Computed values

Compound, Space group, System, Functional, Remark, Result
m-HfO2, -, "O self-interstitial, total spin moment of 1 μB in the -1 charge state and 0 μB in the -2 charge state", hybrid DFT (HSE06), one charge is never the lowest (negative U), ΔQ (-1/-2) 4.33 amu^½ Å; maximum atomic displacement between charge states -1 and -2 0.37 angstrom
diamond cubic Si, Fd-3m, "Pd on a lattice site, total spin moment of 0 μB in the 0 charge state and 1 μB in the -1 charge state", DD-r2SCAN, the spin is unsure, ΔQ (0/-1) 2.74 amu^½ Å; maximum atomic displacement between charge states 0 and -1 0.16 angstrom
hexagonal GaN, -, "W at an interstitial site, net spin moment: 1 μB for charge +3, 2 μB for charge +2, metastable defect configuration for charge +3", DD-r2SCAN, -, ΔQ (+3/+2) 1.99 amu^½ Å; maximum atomic displacement between charge states +3 and +2 0.11 angstrom
4H-SiC, -, "Ta at an interstitial site, total spin moment of 1 μB in the +4 charge state and 0 μB in the +3 charge state", DFT (r2SCAN), the same atoms are lower as another defect; an unsure charge correction; one charge would lose its carrier to a band, ΔQ (+4/+3) 2.39 amu^½ Å; maximum atomic displacement between charge states +4 and +3 0.15 angstrom
low quartz (SiO2), -, "O-site F, net spin moment: 1 μB for charge 0, 0 μB for charge -1, metastable defect configuration for charge 0", DD-r2SCAN, one charge is never the lowest (negative U); it has rearranged away from the named sites, ΔQ (0/-1) 8.52 amu^½ Å; maximum atomic displacement between charge states 0 and -1 0.92 angstrom
beta-Si3N4, P6_3/m, "H–O defect pair (H_{i}–O_{i}), net spin moment: 1 μB for charge -2, 0 μB for charge -3, metastable defect configuration for charge -2", hybrid DFT (HSE06), one charge is never the lowest (negative U); the pair isn't bound at some charges, ΔQ (-2/-3) 1.71 amu^½ Å; maximum atomic displacement between charge states -2 and -3 0.35 angstrom
ZnGaInO4, P2/m, "Ga-site W, ordered-cation model, N↑ − N↓ equivalent to 0 μB at q = +3 and 1 μB at q = +2", hybrid DFT (HSE06), -, ΔQ (+3/+2) 2.42 amu^½ Å; maximum atomic displacement between charge states +3 and +2 0.08 angstrom
alpha-Al2O3, R-3c, "P on O's site, net spin 1 μB at charge +4 and 0 μB at charge +3", HISS, it has rearranged away from the named sites; an unsure charge correction, ΔQ (+4/+3) 2.57 amu^½ Å; maximum atomic displacement between charge states +4 and +3 0.40 angstrom
baddeleyite (ZrO2), -, "vacant Zr site, net spin moment: 0 μB for charge -2, 1 μB for charge -3, metastable defect configuration for charge -3", HISS, one charge is never the lowest (negative U), ΔQ (-2/-3) 6.89 amu^½ Å; maximum atomic displacement between charge states -2 and -3 1.23 angstrom